First-principles data

At the r²SCAN level, Cs2KCrBrCl5 in I4mm shows a conduction-band effective mass of 1.28 m₀. At the r2SCAN+rVV10 level, Be2BO3H in R-3c (-3% biaxial strain in the (0001) plane) shows a conduction-band effective mass of 1.23 m₀. At the DFT-LDA level, CsAlS2 in C2/c (-2.25% uniaxial strain along [010], other dimensions held) shows a conduction-band effective mass of 0.30 m₀. At the r²SCAN level, post-aragonite SrCO3 in Pmmn (remark: doubtful) shows a conduction-band effective mass of 2.56 m₀.